Simulation summary

double perovskite GeLa₂MgO₆, pressurized to 5 GPa by DFT-HSE06 → lowest optical phonon at the zone centre (negative if imaginary) 37.97 cm⁻¹
RhSn₂ in I4/mcm, +3% biaxial strain parallel to (110) by DFT-HSE06 → lowest optical phonon at the zone centre (negative if imaginary) 82.57 cm⁻¹
B₂FeInO₆ in R3̄, +1% [112̄0] uniaxial strain by DFT-HSE06 (remark: not the ground state) → lowest optical phonon at the zone centre (negative if imaginary) 180.2 cm⁻¹
Hf3ZrN4 in P4/mmm by MACE-MPA-0 (machine-learned potential) → lowest optical phonon at the zone centre (negative if imaginary) 82.05 cm⁻¹